1. bare wurtzite ZnO(10-10), surface Zn atom (bonded to 3 O, and to Cl of the adsorbate; level with the adsorbate-free surface's top heavy atom) beside reacted BCl3 (split into BCl2 (on O and Zn) and Cl (on Zn)), coverage 0.75 per nm²: HSE06 ΔSCF on r2SCAN+rVV10 geometries (remark: its lab check passed, but had no case like this; its calibration, in a metal, may not carry over; other products may be lower) Zn 2p3/2 BE (vs. E_vac of the adsorbate-free surface, one-point calibration to experiment) 1026.47 eV